crystal  symmetry  system  method  remark  result
tetragonal ZrAu2  I4/mmm, No. 139  -  LDA  -  density of states within about 0.2 eV of the Fermi level 0.528 states/eV per atom; mean Fermi velocity 2.505 10⁵ m/s; shear modulus (Hill average) 38.36 GPa; Young's modulus (Hill average) 107.5 GPa; elastic constant C11 193.7 GPa; elastic constant C12 190.1 GPa
trigonal GaAl3N3Sb  P3m1, No. 156  -  HISS+SOC  -  density of states within about 0.2 eV of the Fermi level 0.086 states/eV per atom
trigonal Hf3VP4  P3m1, No. 156  keeping the Hf3TiP4 lattice  PBEsol  -  density of states within about 0.2 eV of the Fermi level 0.576 states/eV per atom; spin polarisation near the Fermi level 21.49 %; largest spin moment on one atom 0.205 μB
SrPtSn  P4/nmm  -  r2SCAN+SOC  -  density of states within about 0.2 eV of the Fermi level 0.610 states/eV per atom
rhombohedral Al5N2P2Sb  R3m, No. 160  keeping the Ga5N2P2Sb lattice  r2SCAN  doubtful  density of states within about 0.2 eV of the Fermi level 0.151 states/eV per atom
trigonal LaY2NC2  P-3m1, No. 164  -  r2SCAN+SOC  -  density of states within about 0.2 eV of the Fermi level 1.050 states/eV per atom
trigonal SrSi2  P-3m1, No. 164  -  r2SCAN  -  density of states within about 0.2 eV of the Fermi level 0.173 states/eV per atom; mean Fermi velocity 6.454 10⁵ m/s; Drude plasma energy (mean over directions) 2.934 eV; Drude plasma energy (in the basal plane) 3.156 eV; Drude plasma energy (along c) 2.429 eV; resistivity times mean free path, ρλ (mean over directions) 40.11 10⁻¹⁶ Ω m²
TaPd2P2  P-3m1  on the lattice of ZrPd2P2  M11-L  -  density of states within about 0.2 eV of the Fermi level 0.532 states/eV per atom